Q: What does HSE06 on r2SCAN geometries give for a Zn atom (bonded to 4 O; 3.20 Å from the defect) at interstitial H (charge -1; as a hydroxyl; nearest metals In at 2.6 Å, In at 2.8 Å, In at 2.8 Å, In at 2.8 Å and In at 3.2 Å) in indium zinc oxide (amorphous, 2 In per 1 Zn) (remark: such values missed their lab check; a learned potential made the glass; it may ionize in a larger cell; metals trap two of the electrons, and in HSE06 such forms are almost never as stable as charge +1; includes a lasting rearrangement of the glass)?
A: The QCC C_Q for Zn-67 is -15.8 MHz.

Task: estimate the PBEsol on r2SCAN geometries result for an extra Y atom in hydrogenated amorphous carbon (a-C:H) with 36% H (charge +1, Fermi level at mid-gap, mean over cells' lowest sites) (remark: not checked against measurements; the glass is a bond-switching model; the glass settled further in some cells).
Answer: formation energy in the Y-rich limit (bulk Y reference) -0.25 eV and incorporation energy relative to an isolated Y atom -4.86 eV